Calculated properties

Ni2Te [Cmcm], +1% biaxial strain in the (010) plane by r²SCAN+rVV10 => lowest optical-branch frequency at the BZ center (negative for an imaginary mode) 79.44 1/cm